{"compound": "AlAs3GaIn", "space_group": "#156", "method": "PET-MAD-S 1.6 (machine-learned potential)", "Hill shear modulus [GPa]": 33.34, "Young's modulus (Voigt–Reuss–Hill average) [GPa]": 84.82, "elastic stiffness c11 [GPa]": 112.0, "elastic stiffness c12 [GPa]": 39.21, "elastic stiffness c13 [GPa]": 33.07, "elastic stiffness c33 [GPa]": 123.4}
{"compound": "Br3KSn", "space_group": "#63", "method": "PET-OMAD-S (machine-learned potential)", "Hill shear modulus [GPa]": 6.85, "Young's modulus (Voigt–Reuss–Hill average) [GPa]": 18.32, "ν (Hill average)": 0.338, "longitudinal wave velocity of the polycrystalline aggregate [km s⁻¹]": 2.638, "transverse wave speed cT in a polycrystalline solid [km s⁻¹]": 1.306, "θD from the mean sound velocity [K]": 136.2}
{"compound": "NbPd6Au2", "space_group": "Immm", "method": "PET-OMAD-S (machine-learned potential)", "Hill shear modulus [GPa]": 69.78, "Young's modulus (Voigt–Reuss–Hill average) [GPa]": 186.4, "highest phonon frequency at q = 0 for the cell used in the calculation [cm⁻¹]": 210.1, "energy of mixing ΔE_mix (reference states: NbPd8 and NbAu8, both in space group I4/mmm) [meV atom⁻¹]": -78.18, "ν (Hill average)": 0.336, "longitudinal wave velocity of the polycrystalline aggregate [km s⁻¹]": 4.550}
{"compound": "Al3EuMg", "space_group": "#22", "method": "PET-OMat-S (machine-learned potential)", "Hill shear modulus [GPa]": 36.62, "Young's modulus (Voigt–Reuss–Hill average) [GPa]": 88.51, "ν (Hill average)": 0.209, "longitudinal wave velocity of the polycrystalline aggregate [km s⁻¹]": 5.128, "transverse wave speed cT in a polycrystalline solid [km s⁻¹]": 3.111, "θD from the mean sound velocity [K]": 362.1}
{"compound": "NO2Ti6", "space_group": "#162", "method": "MACE-MPA-0 (machine-learned potential)", "Hill shear modulus [GPa]": 99.11, "Young's modulus (Voigt–Reuss–Hill average) [GPa]": 252.8, "elastic stiffness c11 [GPa]": 303.2, "elastic stiffness c12 [GPa]": 109.9, "elastic stiffness c13 [GPa]": 127.9, "elastic stiffness c33 [GPa]": 358.9}
{"compound": "Ca2O8SnTi2", "space_group": "#12", "method": "rigid-ion Morse (force field)", "Hill shear modulus [GPa]": 49.31, "Young's modulus (Voigt–Reuss–Hill average) [GPa]": 130.7, "ν (Hill average)": 0.326, "longitudinal wave velocity of the polycrystalline aggregate [km s⁻¹]": 6.809, "transverse wave speed cT in a polycrystalline solid [km s⁻¹]": 3.463, "θD from the mean sound velocity [K]": 489.8}
{"compound": "Br5IIn2K2", "space_group": "#1", "method": "PET-OMAD-S+D3(BJ) (machine-learned potential)", "remark": "doubtful: it relaxed to a cell whose proportions differ from the given one's by over 8%", "Hill shear modulus [GPa]": 5.27, "Young's modulus (Voigt–Reuss–Hill average) [GPa]": 14.50, "highest phonon frequency at q = 0 for the cell used in the calculation [cm⁻¹]": 167.6, "energy of mixing ΔE_mix (reference states: KInI3 and KInBr3, both in space group R3) [meV atom⁻¹]": 3.211, "ν (Hill average)": 0.375, "longitudinal wave velocity of the polycrystalline aggregate [km s⁻¹]": 2.546}
{"compound": "Ca2CuAl3", "space_group": "P63/mmc", "method": "SevenNet-l3i5 (machine-learned potential)", "Hill shear modulus [GPa]": 26.08, "Young's modulus (Voigt–Reuss–Hill average) [GPa]": 68.08, "elastic stiffness c11 [GPa]": 92.23, "elastic stiffness c12 [GPa]": 41.85, "elastic stiffness c13 [GPa]": 39.36, "elastic stiffness c33 [GPa]": 98.08}
{"compound": "Ca4O5Sr", "space_group": "#12", "method": "rigid-ion Morse (force field)", "Hill shear modulus [GPa]": 59.34, "Young's modulus (Voigt–Reuss–Hill average) [GPa]": 150.4, "ν (Hill average)": 0.268, "longitudinal wave velocity of the polycrystalline aggregate [km s⁻¹]": 6.993, "transverse wave speed cT in a polycrystalline solid [km s⁻¹]": 3.939, "θD from the mean sound velocity [K]": 538.3}
{"compound": "Ge3Si2Sn", "space_group": "#6", "method": "PET-OMat-S (machine-learned potential)", "Hill shear modulus [GPa]": 40.99, "Young's modulus (Voigt–Reuss–Hill average) [GPa]": 100.0, "ν (Hill average)": 0.220, "Vickers hardness predicted by an empirical model [GPa]": 6.190}
{"compound": "Al3Ni2Ru", "space_group": "#123", "method": "PET-OMat-S (machine-learned potential)", "Hill shear modulus [GPa]": 90.11, "Young's modulus (Voigt–Reuss–Hill average) [GPa]": 229.1, "elastic stiffness c11 [GPa]": 241.9, "elastic stiffness c12 [GPa]": 133.3, "elastic stiffness c13 [GPa]": 116.9, "elastic stiffness c33 [GPa]": 283.8}
{"compound": "Ag2InS4Tl", "space_group": "#82", "method": "r2SCAN", "Hill shear modulus [GPa]": 13.87, "Young's modulus (Voigt–Reuss–Hill average) [GPa]": 38.45, "energy of mixing ΔE_mix (reference states: AgInS2 and AgTlS2, both in space group I-42d) [meV atom⁻¹]": 1.872, "ν (Hill average)": 0.387, "longitudinal wave velocity of the polycrystalline aggregate [km s⁻¹]": 3.699, "transverse wave speed cT in a polycrystalline solid [km s⁻¹]": 1.591}
{"compound": "Mg3Zn9Al2", "space_group": "Immm", "method": "MACE-MPA-0 (machine-learned potential)", "Hill shear modulus [GPa]": 12.34, "Young's modulus (Voigt–Reuss–Hill average) [GPa]": 34.52, "ν (Hill average)": 0.398, "longitudinal wave velocity of the polycrystalline aggregate [km s⁻¹]": 3.824, "transverse wave speed cT in a polycrystalline solid [km s⁻¹]": 1.572, "θD from the mean sound velocity [K]": 206.1}
{"compound": "Hf3Ta3Zr2V", "space_group": "R3", "method": "PET-OMat-S (machine-learned potential)", "Hill shear modulus [GPa]": 30.78, "Young's modulus (Voigt–Reuss–Hill average) [GPa]": 84.74, "highest phonon frequency at q = 0 for the cell used in the calculation [cm⁻¹]": 186.1, "energy of mixing ΔE_mix (reference states: HfTaZr and HfTaV, both in space group P3m1) [meV atom⁻¹]": -17.85, "ν (Hill average)": 0.377, "longitudinal wave velocity of the polycrystalline aggregate [km s⁻¹]": 3.595}
{"compound": "FePd5", "space_group": "#65", "method": "PET-OMat-S (machine-learned potential)", "Hill shear modulus [GPa]": 58.73, "Young's modulus (Voigt–Reuss–Hill average) [GPa]": 154.8, "ν (Hill average)": 0.317, "longitudinal wave velocity of the polycrystalline aggregate [km s⁻¹]": 4.479, "transverse wave speed cT in a polycrystalline solid [km s⁻¹]": 2.317, "θD from the mean sound velocity [K]": 314.0}
{"compound": "Cl6CsLiTe", "space_group": "#149", "method": "r2SCAN", "Hill shear modulus [GPa]": 5.09, "Young's modulus (Voigt–Reuss–Hill average) [GPa]": 13.66, "elastic stiffness c11 [GPa]": 24.45, "elastic stiffness c12 [GPa]": 10.80, "elastic stiffness c13 [GPa]": 9.99, "elastic stiffness c33 [GPa]": 20.73}
{"compound": "Cu4STe5Zr2", "space_group": "#8", "method": "PET-OMAD-S (machine-learned potential)", "Hill shear modulus [GPa]": 23.53, "Young's modulus (Voigt–Reuss–Hill average) [GPa]": 60.24, "highest phonon frequency at q = 0 for the cell used in the calculation [cm⁻¹]": 308.8, "energy of mixing ΔE_mix (reference states: Cu2ZrTe3 and Cu2ZrS3, both in space group C2/m) [meV atom⁻¹]": -3.165, "ν (Hill average)": 0.280, "longitudinal wave velocity of the polycrystalline aggregate [km s⁻¹]": 3.428}
{"compound": "Br6GeTlY", "space_group": "#149", "method": "PET-OMat-S (machine-learned potential)", "Hill shear modulus [GPa]": 5.07, "Young's modulus (Voigt–Reuss–Hill average) [GPa]": 13.49, "elastic stiffness c11 [GPa]": 27.05, "elastic stiffness c12 [GPa]": 15.19, "elastic stiffness c13 [GPa]": 8.79, "elastic stiffness c33 [GPa]": 12.68}
{"compound": "Al2Bi5Ga4P", "space_group": "#146", "method": "PET-OMat-S (machine-learned potential)", "Hill shear modulus [GPa]": 21.87, "Young's modulus (Voigt–Reuss–Hill average) [GPa]": 55.29, "elastic stiffness c11 [GPa]": 71.05, "elastic stiffness c12 [GPa]": 27.48, "elastic stiffness c13 [GPa]": 18.23, "elastic stiffness c33 [GPa]": 81.54}
{"compound": "As2GeNi5", "space_group": "#71", "method": "PET-OMat-S (machine-learned potential)", "Hill shear modulus [GPa]": 52.80, "Young's modulus (Voigt–Reuss–Hill average) [GPa]": 142.3, "ν (Hill average)": 0.348, "longitudinal wave velocity of the polycrystalline aggregate [km s⁻¹]": 5.230, "transverse wave speed cT in a polycrystalline solid [km s⁻¹]": 2.528, "θD from the mean sound velocity [K]": 360.1}
{"compound": "Cd2Zn2Se3Te", "space_group": "Pm", "method": "PBEsol", "Hill shear modulus [GPa]": 19.22, "Young's modulus (Voigt–Reuss–Hill average) [GPa]": 51.49, "ν (Hill average)": 0.340}
{"compound": "zircon-type AsO4Sc", "space_group": "#141", "method": "PET-MAD-S 1.6 (machine-learned potential)", "Hill shear modulus [GPa]": 74.32, "Young's modulus (Voigt–Reuss–Hill average) [GPa]": 192.1, "elastic stiffness c11 [GPa]": 255.7, "elastic stiffness c12 [GPa]": 56.69, "elastic stiffness c13 [GPa]": 112.7, "elastic stiffness c33 [GPa]": 354.5}
{"compound": "CoRh2SSe3", "space_group": "#166", "method": "SevenNet-0 (machine-learned potential)", "Hill shear modulus [GPa]": 21.19, "Young's modulus (Voigt–Reuss–Hill average) [GPa]": 58.99, "highest phonon frequency at q = 0 for the cell used in the calculation [cm⁻¹]": 317.7, "energy of mixing ΔE_mix (reference states: CoRh2S4 and CoRh2Se4, both in space group Fd-3m) [meV atom⁻¹]": 5.806, "ν (Hill average)": 0.392, "longitudinal wave velocity of the polycrystalline aggregate [km s⁻¹]": 4.173}
{"compound": "CoCrV2", "space_group": "#123", "method": "PET-OMat-S (machine-learned potential)", "Hill shear modulus [GPa]": 69.68, "Young's modulus (Voigt–Reuss–Hill average) [GPa]": 187.4, "elastic stiffness c11 [GPa]": 308.8, "elastic stiffness c12 [GPa]": 157.3, "elastic stiffness c13 [GPa]": 139.1, "elastic stiffness c33 [GPa]": 325.7}
{"compound": "ZnCdGe2O6", "space_group": "R3", "method": "SevenNet-l3i5+D3(BJ) (machine-learned potential)", "Hill shear modulus [GPa]": 86.87, "Young's modulus (Voigt–Reuss–Hill average) [GPa]": 225.2, "highest phonon frequency at q = 0 for the cell used in the calculation [cm⁻¹]": 703.4, "energy of mixing ΔE_mix (reference states: ZnGeO3 and CdGeO3, both in space group R3c) [meV atom⁻¹]": 18.16, "ν (Hill average)": 0.296, "longitudinal wave velocity of the polycrystalline aggregate [km s⁻¹]": 6.653}
{"compound": "AlIr2Zn", "space_group": "#123", "method": "SevenNet-0 (machine-learned potential)", "Hill shear modulus [GPa]": 34.34, "Young's modulus (Voigt–Reuss–Hill average) [GPa]": 98.30, "elastic stiffness c11 [GPa]": 284.6, "elastic stiffness c12 [GPa]": 260.9, "elastic stiffness c13 [GPa]": 218.5, "elastic stiffness c33 [GPa]": 237.4}
{"compound": "Pb3SSe3Sn", "space_group": "#8", "method": "PBEsol", "remark": "doubtful: it relaxed to a cell whose proportions differ from the given one's by over 8%", "Hill shear modulus [GPa]": 30.41, "Young's modulus (Voigt–Reuss–Hill average) [GPa]": 76.98, "ν (Hill average)": 0.266, "longitudinal wave velocity of the polycrystalline aggregate [km s⁻¹]": 3.514, "transverse wave speed cT in a polycrystalline solid [km s⁻¹]": 1.985, "θD from the mean sound velocity [K]": 218.7}
{"compound": "Ca2Cl2S", "space_group": "#166", "method": "r2SCAN+D3(BJ)", "Hill shear modulus [GPa]": 14.69, "Young's modulus (Voigt–Reuss–Hill average) [GPa]": 36.91, "elastic stiffness c11 [GPa]": 72.04, "elastic stiffness c12 [GPa]": 17.97, "elastic stiffness c13 [GPa]": 11.49, "elastic stiffness c33 [GPa]": 27.76}
{"compound": "Fe3Ni5Pt2", "space_group": "#10", "method": "EAM (force field)", "Hill shear modulus [GPa]": 42.23, "Young's modulus (Voigt–Reuss–Hill average) [GPa]": 116.6, "ν (Hill average)": 0.381, "longitudinal wave velocity of the polycrystalline aggregate [km s⁻¹]": 4.226, "transverse wave speed cT in a polycrystalline solid [km s⁻¹]": 1.853, "θD from the mean sound velocity [K]": 276.0}
{"compound": "MnNiO7V2", "space_group": "#5", "method": "PET-OMat-S (machine-learned potential)", "remark": "not the ground state", "Hill shear modulus [GPa]": 38.09, "Young's modulus (Voigt–Reuss–Hill average) [GPa]": 102.5, "highest phonon frequency at q = 0 for the cell used in the calculation [cm⁻¹]": 850.1, "energy of mixing ΔE_mix (reference states: Ni2V2O7 and Mn2V2O7, both in space group C2/m) [meV atom⁻¹]": -0.730, "ν (Hill average)": 0.345, "longitudinal wave velocity of the polycrystalline aggregate [km s⁻¹]": 6.442}
{"compound": "Br4Cl4Li3Mn2Na", "space_group": "#6", "method": "r2SCAN", "Hill shear modulus [GPa]": 13.50, "Young's modulus (Voigt–Reuss–Hill average) [GPa]": 33.77, "max. atomic spin moment ms [Bohr magnetons]": 4.578, "energy of mixing ΔE_mix (reference states: Li2MnBr2Cl2 and Na2MnBr2Cl2, both in space group Pmm2) [meV atom⁻¹]": -0.402, "ν (Hill average)": 0.251, "longitudinal wave velocity of the polycrystalline aggregate [km s⁻¹]": 3.568}
{"compound": "ScSbSe3", "space_group": "R3m", "method": "PET-OMAD-S+D3(BJ) (machine-learned potential)", "Hill shear modulus [GPa]": 25.85, "Young's modulus (Voigt–Reuss–Hill average) [GPa]": 64.55, "elastic stiffness c11 [GPa]": 73.36, "elastic stiffness c12 [GPa]": 20.01, "elastic stiffness c13 [GPa]": 30.06, "elastic stiffness c33 [GPa]": 79.78}